We ran B2GP-PLYP-D3(BJ)//ωB97X-D3(BJ) on the gas-phase reaction e + SiF2ClI → SiF2I + Cl⁺ + 2e (remark: not checked against measurements) and found that its thermochemical threshold at 0 K is 17.58 eV.